{"formula": "amorphous InGaZnO4 (cooled at 3 K/ps)", "case": "O atom (bonded to 2 In, 1 Ga and 1 Zn at 1.90 to 2.19 Å), defect-free, quenched sample 3", "xc": "LAK on r2SCAN geometries", "remark": "such values missed their lab check; a learned potential made the glass; the sign means little, as η is near 1", "¹⁷O quadrupole coupling constant (C_Q) [MHz]": -2.09}